DFT results

- hexagonal AuLaO2 (No. 194): r²SCAN+D4 V/N 16 A^3/atom